Computed values

Q: What does r²SCAN+U give for Co$_3$Al$_2$Si$_3$O$_{12}$ garnet?
A: The bulk modulus K is 187 GPa.

Q: What does DFT-r2SCAN give for Y$_3$ZnN [Pnma]?
A: The theoretical E$_{gap}$ is 0.00 eV.

Task: estimate the RPBE result for a (001)-oriented tantalum monoarsenide surface [I4$_1$md] (remark: on the Ta side of (001), next to Ta, at a higher saddle than the lowest, with the bond at 1.37 Å).
Answer: DFT-RPBE transition state energy for dissociative chemisorption of CO$_2$ -1.85 eV

Q: What does r²SCAN (on a learned potential's structures, which DFT didn't relax again where its forces were small, with any size correction from that potential's own relaxations) give for ordered ZnGe$_{0.5}$Si$_{0.5}$N$_2$ [Pmn2$_1$] (ion: Cu, by: interstitial, directions: 1)?
A: The copper interstitial migration energy along the most favorable pathway is 0.478 eV.